reaction SiOC(CH3)(CHC(CH3)(O))* → acac* + Si* on Co/Si-terminated CoSi2(110), acac: acetylacetonate; optB88-vdW//rev-vdW-DF2 (remark: the same calculation in rev-vdW-DF2 missed its lab check); activation energy from the adsorbed reactant: 0.22 eV
reaction Rh(MeCp)(chd)* → Rh(cyclo[C(CH2)CHCHCHCH])(chd)* + H* on Rh(211) precovered with 7.9 O per nm², 1.78 nm² cell, chd: 1,3-cyclohexadiene; RPBE//rev-vdW-DF2 (remark: the layer rearranges into a higher form than its reference, and a lower one may exist; an adsorbate's ring lies on the surface, and has nearly left its metal; the reactant is unbound in this method, so this means little); activation energy from the adsorbed reactant: 0.80 eV